Task: estimate the LDA result for fcc cobalt.
Answer: net magnetization 1.5 μB per atom
In experiments on it, the saturation moment per atom is 1.7 μB (fcc, approximate value).

Q: What does HSE06 give for MoVS3Se in Pm (remark: doubtful: it includes the strain energy of another functional's geometry)?
A: The formation enthalpy is -0.8 eV atom⁻¹.